SevenNet-0 (machine-learned potential) predicts that Ga2In5P5As2 (R3m) (3 GPa) (remark: without LO-TO splitting) has a top optical phonon of 364 cm-1. HSEsol gives Sr2IrBiO6 (strontium iridium bismuth oxide) (P-1) (fixed Ba2IrBiO6 cell) (remark: doubtful) a computed band gap of 0.82 eV. PET-OMat-S (machine-learned potential) predicts that Mo6GeSi2 (P-62m) has an energy of formation of -0.14 eV/atom. PET-OMat-S (machine-learned potential) gives TiWSi (titanium tungsten silicide) (Pnma) an energy of formation of -0.54 eV/atom.